Within DFT-r2SCAN, a Zn atom (bonded to 4 O; 2.01 Å from the defect) at an O vacancy (charge +2; the missing O was bonded to 1 In, 1 Ga and 1 Zn; nearest metals In at 1.9 Å, Zn at 2.0 Å, Ga at 2.5 Å, Ga at 3.1 Å and Ga at 3.3 Å) in a-InGaZnO4 obtained at a quenching rate of 270 K ps⁻¹ (remark: such values missed their lab check; a learned potential made the glass) is found to have a C_Q (e²qQ/h) of ⁶⁷Zn of -22.2 MHz and an asymmetry parameter η of the electric field gradient tensor of 0.84.